Within BEEF-vdW, LaIrO4(001) (#14) (3.7 Å thick) (remark: doubtful: it includes the strain energy of another functional's geometry) is found to have a surface energy of 0.82 J/m^2.

ordered AlP0.8Sb0.2(100) (#82) (8.8 Å thick) was studied in BLYP+D3 (remark: doubtful: it includes the strain energy of another functional's geometry), where its surface energy equals 1.84 J/m^2.

Within AM05, LaPd5Ag2(100) (#139) (10.4 Å thick) (remark: doubtful: it includes the strain energy of another functional's geometry) is found to have a surface energy of 1.42 J/m^2.

tetragonal CsO2(001) (10.7 Å thick) was studied in PBEsol, where its surface energy equals 0.12 J/m^2.

TaCo3(100) (#139) (5.4 Å thick) was studied in EAM (force field), where its surface energy equals 2.20 J/m^2.

Within BLYP, ULa2O6(11-20) (#164) (7.8 Å thick) is found to have a surface energy of 0.72 J/m^2.

Within PBEsol, Hf3Se4(110) (#12) (13.7 Å thick) is found to have a surface energy of 0.92 J/m^2.

LiEuO2(100) (#62) (16.9 Å thick) was studied in PBEsol, where its surface energy equals 1.18 J/m^2.

La2Pd4P3(100) (#119) (4.2 Å thick) was studied in MACE-MPA-0 (machine-learned potential), where its surface energy equals 1.20 J/m^2.

Within r2SCAN, the (110) surface of Y2SiSe (I41/amd) (8.1 Å film) is found to have a surface energy of 1.35 J/m^2.

Within r2SCAN, WCr(001) (#129) (18.0 Å thick) is found to have a surface energy of 4.15 J/m^2.

Within r2SCAN, the (100) surface of LaCu2P2 (P4/nmm) (6.3 Å film) is found to have a surface energy of 0.92 J/m^2.

Within r2SCAN, the (11-20) surface of BaPdZnAl (R3m) (10.9 Å film) is found to have a surface energy of 0.83 J/m^2.

Within EAM (force field), Ag3Cu7(101) (#123) (11.2 Å thick) is found to have a surface energy of 1.40 J/m^2.

TiTa2W2Mo4(001) (#12) (13.4 Å thick) was studied in PBEsol, where its surface energy equals 2.97 J/m^2.

ScAgTe2(001) (#113) (4.6 Å thick) was studied in HSE06, where its surface energy equals 0.14 J/m^2.

The (11-20) surface of TiMo2RuN4 (P-3m1) (7.1 Å film) was studied in PBEsol, where its surface energy equals 2.40 J/m^2.

Within PBEsol+SOC, B1 NpS(001) (8.1 Å thick) is found to have a surface energy of 1.19 J/m^2.

Within r2SCAN, the (11-20) surface of Fe2Ni5 (R-3m) (6.1 Å film) is found to have a surface energy of 2.38 J/m^2.

ordered Zr0.5Ti0.5As(11-20) (#164) (5.5 Å thick) was studied in PBEsol, where its surface energy equals 1.63 J/m^2.

Within PET-MAD-S 1.6+D3(BJ) (machine-learned potential), Cs2RbAsF6(110) (#225) (13.3 Å thick) is found to have a surface energy of 0.27 J/m^2.

Within HISS, MoNi8(100) (#139) (14.9 Å thick) (remark: doubtful: it includes the strain energy of another functional's geometry) is found to have a surface energy of 2.50 J/m^2.

Within r2SCAN, the (001) surface of Na2IrO4 (C2/m) (5.2 Å film) is found to have a surface energy of 0.42 J/m^2.

LaAu4AgGa2(11-20) (#166) (4.4 Å thick) was studied in PET-OMAD-S (machine-learned potential), where its surface energy equals 0.79 J/m^2.

Sr4BiTe2Br(100) (#139) (6.6 Å thick) was studied in PBEsol, where its surface energy equals 0.32 J/m^2.

The (11-20) surface of Mg2LaAu4Zn (R-3m) (11.3 Å film) was studied in PBEsol, where its surface energy equals 0.99 J/m^2.

The (100) surface of Sc4RuCo (I422) (15.6 Å film) was studied in HSE06 (remark: doubtful: it includes the strain energy of another functional's geometry), where its surface energy equals 1.21 J/m^2.

The (100) surface of BaCu8P4 (P-1) (5.0 Å film) was studied in PBEsol, where its surface energy equals 1.21 J/m^2.

Within HSE06, the (10-10) surface of Au7Ag2 (P-31m) (8.6 Å film) (remark: doubtful: it includes the strain energy of another functional's geometry) is found to have a surface energy of 0.94 J/m^2.

Nb6WPt(100) (#139) (6.9 Å thick) was studied in r2SCAN, where its surface energy equals 2.47 J/m^2.

Within r2SCAN+SOC, Ti5PdSb2(101) (#140) (11.5 Å thick) (remark: doubtful: it includes the strain energy of another functional's geometry) is found to have a surface energy of 1.59 J/m^2.

Within r2SCAN, CaMgGa2(110) (#225) (12.2 Å thick) is found to have a surface energy of 0.66 J/m^2.